[r²SCAN] ordered Cs0.5Na2.5Au [Immm, #71]: NN Na–Au separation = 2.98 Å, NN Cs–Au separation = 3.81 Å
[HSE] C4H4N2S2 [P21/c, #14]: calculated smallest direct band-gap energy Eg,dir = 3.37 eV, calculated Eg^SOC = 3.28 eV